Computed values

| compound | theory | remark | result |
|---|---|---|---|
| AlGaSb2(110)/V interface | r²SCAN with HSE06 band edges | this method failed a lab check: a barrier's change between two contacts on one III–V crystal; this method failed a lab check: a barrier's change between two nitrides or other such compounds on Si or Ge | electron barrier 0.307 eV; hole barrier 0.541 eV |
| HfO2 covered by Ni3Ti | r²SCAN | a learned potential made the glass | work function of the parted electrode 3.95 eV; unrelaxed work of separation 2.78 J/m² |
| La2TiO5(100)/SiGe(110) interface, lattice match 2 | r²SCAN+rVV10 | - | work of separation 2.19 J/m²; shortest distance across 1.69 Å; interface dipole -2.79 eV |
| I41/a BaAu2O4(110) on P63/mmc WSe2(0001) | r²SCAN+rVV10 with HSE06 band edges | - | valence offset (film less substrate) -0.280 eV; conduction offset (film less substrate) 1.31 eV |